Crystal & Space group & Case & Theory & Result \\
\hline
hexagonal CuAsTe$_2$ & P6$_3$mc, No. 186 & - & PBE & minimum directional electron effective mass 0.07 mₑ; maximum directional electron effective mass 0.22 mₑ; m*$_{DOS}$,e 0.37 mₑ; interband spacing to the next-higher band at the electron band edge 0.99 eV; minimum CB to CB+1 separation ΔE$_{min}$ around the CBM 0.72 eV; hole effective mass in the lightest direction 0.56 mₑ \\
xenotime-type LuPO$_4$ & - & gap: HSE06, wavelength: 589, thickness: 500 & r2SCAN with independent particles and HSE06's gap, at 589 nm & refractive index n at 589 nm (below the direct band gap) 1.78; birefringence Δn at 589 nm for a photon energy below the direct gap 0.068 \\
Cs2KAsO4 & Imm2 & - & r²SCAN & heat of formation -1.8 eV/atom \\
CuPt-ordered Ga$_{0.5}$Al$_{0.5}$As & R3m, No. 160 & - & r²SCAN & net magnetic moment μ 0.0 μ_B/atom \\